crystal & space group & system & functional & remark & result \\
\hline
Ag2Cu7 & C2/m & N(i)⁰, 27-atom cell, Ag-rich & r2SCAN+rVV10 & - & formation enthalpy 1.54 eV \\
ZrPd2Cu & Pmmn & (100) surface, 9.1 Å film & vdW-DF3-opt1 & - & calculated energy band gap 0.00 eV \\
FrRbCu2Te2 (010) surface & Cm & 4.3 Å film & DFT-r2SCAN & - & electron affinity (EA) 2.33 eV \\
In2Ti2O7 & C2/m & (110) surface, 10.4 Å film & MS-B86bl & - & IP 7.00 eV \\
KAlSTe & I212121 & - & DFT-HSE06 & - & mean atomic volume 31.1 Å³ per atom \\
NaPb2O6I & P21/c & - & mBJ & - & calculated largest energy gap near the Fermi level 4.439 eV; calculated electronic gap between occupied and empty levels 4.439 eV \\
HfZr2Fe4Co5 & P1 & - & DFT-r2SCAN & - & DOS within ~0.4 eV of E_F 0.779 states/eV per atom; DOS spin polarization near E_F -35.30 %; highest spin moment of any atom 2.747 μ_B; ΔH_mix relative to HfZr2Co9 (R-3m) and HfZr2Fe9 (R-3m) -98.91 meV/atom \\
SnPS3 & - & sheet & DFT-HSE06 & - & calculated largest energy gap near the Fermi level 2.302 eV; calculated electronic gap between occupied and empty levels 2.302 eV \\
SnGeSi2Se8 & C2 & V(Se)⁰ (site 3 of 4), 48-atom cell & DFT-HSE06 & - & calculated largest energy gap near the Fermi level 2.365 eV; calculated electronic gap between occupied and empty levels 2.365 eV \\
Hf4BN2 & Cmcm & neutral Hf vacancy (next to 2 B and 3 N), 42-atom cell & DFT-r2SCAN & - & average outward breathing displacement of the defect's nearest neighbours 0.138 Å; largest displacement of a host atom 0.262 Å \\
BaAg2VS4 & I222 & - & LDA+SOC & - & calculated energy band gap 0.00 eV \\
Sr4Pb4S4Te3Se & R3m & - & OFR2 & - & directional harmonic mean hole mass ⟨1/m_h*⟩⁻¹ 0.520 m₀ \\
ZrTiAg (110) surface & I4mm & 8.7 Å film & DFT-PBEsol & - & specific surface energy 1.93 J/m2 \\
Cd2HgSeTe2 & Cmc21 & Bi substituting for Se, 1 in 6 & DFT-PBEsol & doubtful: it relaxed to a cell whose proportions differ from the given one's by over 8% & substitution energy E_sub 1.83 eV \\
CaMgS2 (001) surface & Cmcm & 10.9 Å film & SG4 & - & calculated energy band gap 3.09 eV \\
ordered GeS0.5Te0.5 (11-20) surface & R3m & 4.0 Å film & DFT-HSE06 & - & electron affinity (EA) 3.76 eV \\
HfTiSnS6 & Cm & - & DFT-r2SCAN & doubtful: it includes the strain energy of another functional's geometry & formation enthalpy -1.24 eV per atom \\
Hg2CuTi-type Mn2CoGe & - & In(Ge), 1 in 8 & PBEsol+DMFT & - & largest screened d-shell local moment in the paramagnetic phase 2.867 μ_B; largest instantaneous d-shell moment m_inst 3.171 μ_B \\
ScBiS2 & - & (010)-oriented film, about 7 Å thick ({11-20} on the underlying hexagonal axes), with La for the outermost Sc & DFT-PBEsol & doubtful: the cells may differ in a second way, such as a distortion that only some of them made, so their differences needn't come from the stated change & IP 3.02 eV \\
RuSn & Cmmm & - & DFT-PBEsol & - & mean atomic volume 19.3 Å³ per atom \\
Co2ZnAl3 (110) surface & P4/mmm & 8.1 Å film & DFT-r2SCAN & - & work function Φ 4.60 eV \\
CdAg11Al20 & I-4m2 & - & DFT-r2SCAN & - & DOS within ~0.4 eV of E_F 0.351 states/eV per atom \\
ordered Ba0.5Sr0.25Ca0.25 (110) surface & F-43m & 9.9 Å film & DFT-PBEsol & - & specific surface energy 0.39 J/m2 \\
LaPtGe2 & Cmcm & (001) surface, 8.8 Å film & DFT-PBEsol & - & work function Φ 3.93 eV \\